Task: estimate the HSE06@PBE result for GeSiO₄ (space group #14) (+2% [001] uniaxial strain).
Answer: computed band gap 4.47 eV

Q: What does LDA give for BC₂N (space group #25) (biaxial ε∥ = -0.75%, (100) plane)?
A: The computed band gap is 1.67 eV.
When unstrained BC2N (phase not stated) is measured, the band gap is 2.0 eV.

Task: estimate the rev-vdW-DF2 result for 1T-platinum(IV) selenide (space group #164) (2 GPa).
Answer: computed band gap 0.00 eV
When PtSe2 (1T, P-3m1) is measured, the band gap is 0.62 eV (film, bilayer, scanning tunneling spectroscopy).

Q: What does HSE03 give for Zn₃GeO₄ (space group #160)?
A: The computed band gap is 1.13 eV.